Simulation summary

1. tetragonal ordered Ge0.5SiSn0.5C (#119), bismuth-for-tin substitution, substituted fraction x = 1/5: rSCAN electronic density of states near the Fermi level (within about 0.4 eV) 0.122 states/eV per atom